## Mg2TaN3 (C2/c), (110) surface, 14.9 Å film
PBEsol results
valence band maximum below the vacuum level: 4.30 eV

## Hf3ZnO (Cmcm), (110) surface, 9.6 Å film
vdW-DF-C09 results
calculated bandgap: 0.00 eV

## NiTi (Pnma), (001) slab, 10.1 Å film
HSEsol results
calculated bandgap: 0.00 eV
measured: bulk NiTi (phase not stated): band gap = 0 eV (metallic, no gap)

## MnPtSe$_{4}$ (P2/m)
r2SCAN results
maximum spin magnetic moment on a single atom: 3.473 μ_B

## Ca4PtBiO (I4mm), neutral Bi vacancy, 35-atom cell, from the pure elements
PBEsol results
defect formation energy: 2.66 eV

## KLa$_{2}$TaO$_{6}$ (R3), neutral O monovacancy (3-fold site), 30-atom cell, from the pure elements
r2SCAN results
remark: doubtful: the cells may differ in a second way, such as a distortion that only some of them made, so their differences needn't come from the stated change
defect formation energy: 6.56 eV

## Co$_{4}$Ni$_{5}$ (I4/mmm)
PBEsol results
bulk modulus K: 237 GPa

## Co$_{2}$PtPd (P4/mmm), (110) slab, 9.3 Å film
vdW-DF2 results
density of states N(E) averaged over approximately E$_{F}$ ± 0.2 eV: 1.378 states/eV per atom
near-E$_{F}$ spin polarization: -72.96 %
maximum spin magnetic moment on a single atom: 2.014 μ_B

## CsAuS (Cmcm), (010) slab, 8.4 Å film
LDA results
calculated bandgap: 1.51 eV

## NbPd$_{2}$, (110) film, about 9 Å thick, with Ta for the outermost Nb
PBEsol results
workfunction: 4.89 eV

## Fe3RuGa2 (P1)
HSE06 results
calculated bandgap: 0.00 eV

## Hg$_{2}$Mg$_{3}$STe$_{2}$Se$_{2}$ (Pm)
r2SCAN results
Se–neighbour distance averaged over the 4 closest atoms: 2.628 Å
Te–neighbour distance averaged over the 4 closest atoms: 2.773 Å

## RbTlO (C2/m), (110) surface, 10.6 Å film
HISS+SOC results
calculated bandgap: 2.40 eV

## MnAl$_{2}$O$_{4}$ spinel
HSE06 results
remark: not the ground state
magnetic moment per atom: 0.71 μB/atom

## M-YTaO4 (C2/c), Ce substituting for Y, 1 in 4
MS0 results
total spin magnetic moment of the cell: 1 μ_B
maximum spin magnetic moment on a single atom: 0.878 μ_B

## RhF3 (Fd-3m), neutral Rh vacancy, 32-atom cell
r2SCAN results
total spin magnetic moment of the cell: 3 μ_B
maximum spin magnetic moment on a single atom: 0.595 μ_B